Simulation summary

copper in #225, pair of boron and oxygen interstitials, 108-site supercell, 1.35 Å apart, sharing 3 host neighbours, B beside 6 Cu, O beside 4 Cu / DFT-r2SCAN / change in relaxation volume upon pair formation: 2.3 Å3 / largest shift in position of any host atom: 0.46 Å / partial charge on boron from Bader analysis: 0.61 e / closest B-Cu contact: 1.99 Å / partial charge on oxygen from Bader analysis: -1.45 e / closest O-Cu contact: 1.90 Å
aluminium in #225, Ru_Al-N_i pair, 108-site supercell, 3.45 Å apart, sharing 2 host neighbours, N beside 4 Al / DFT-r2SCAN / change in relaxation volume upon pair formation: 0.8 Å3 / largest shift in position of any host atom: 0.16 Å / partial charge on ruthenium from Bader analysis: -3.36 e / closest Ru-Al contact: 2.70 Å / off-center displacement of Ru: 0.09 Å / partial charge on nitrogen from Bader analysis: -2.47 e